First-principles data

Q: What does r2SCAN give for tetragonal Sc$_2$V$_3$Si$_4$ in P4$_1$2$_1$2?
A: The mean Sc Bader volume is 10.6 Å3, the mean V Bader volume is 11.3 Å3 and the mean Si Bader volume is 19.6 Å3.

Q: What does r2SCAN give for MnPd5Ge in P4/mmm?
A: The mean Mn Bader volume is 11.2 Å3, the mean Pd Bader volume is 17.0 Å3 and the mean Ge Bader volume is 12.4 Å3.

Q: What does r2SCAN give for hexagonal TiCuIn in P6$_3$/mmc?
A: The mean Ti Bader volume is 12.4 Å3, the mean Cu Bader volume is 16.5 Å3 and the mean In Bader volume is 21.2 Å3.

Task: estimate the r2SCAN result for monoclinic La$_3$Ru$_2$Al$_3$ in C2/m.
Answer: mean La Bader volume 23.8 Å3, mean Ru Bader volume 26.6 Å3 and mean Al Bader volume 22.2 Å3

Task: estimate the r²SCAN+rVV10 result for tetragonal HgInBr in P4/nmm.
Answer: mean Hg Bader volume 31.3 Å3, mean In Bader volume 27.6 Å3 and mean Br Bader volume 32.7 Å3

Task: estimate the r2SCAN result for La2MgIr3Al4 in P-4m2.
Answer: mean La Bader volume 21.4 Å3, mean Mg Bader volume 6.3 Å3, mean Ir Bader volume 35.1 Å3 and mean Al Bader volume 10.6 Å3

Task: estimate the r2SCAN result for orthorhombic Sc$_2$SiP in Cmcm.
Answer: mean Sc Bader volume 11.1 Å3, mean Si Bader volume 24.2 Å3 and mean P Bader volume 27.9 Å3

Q: What does r2SCAN give for rhombohedral CaMg$_2$WO$_6$ in R3?
A: The mean Ca Bader volume is 11.5 Å3, the mean Mg Bader volume is 4.8 Å3, the mean W Bader volume is 8.7 Å3 and the mean O Bader volume is 14.2 Å3.